Calculated properties

GGA-PBE gives Fe2Ni4LiZnAl4 [Pm] a mean bond length at the Zn site for 14-fold coordination of 2.663 Å and a mean bond length at the Li site for 14-fold coordination of 2.656 Å.